First-principles data

[AM05] FeNi₂ intermetallic [P-62m], neutral H interstitial, 27-atom cell: density of states within about 0.4 eV of the Fermi level = 0.954 states/eV per atom, spin polarisation near the Fermi level = -42.15 %, net spin moment of the cell = 34.45 μB, largest spin moment on one atom = 2.647 μB
[AM05] Sc₂InN (scandium indium nitride) [Cmcm], (001) surface, 11.2 Å film (remark: doubtful: it includes the strain energy of another functional's geometry): surface energy = 1.15 J/m²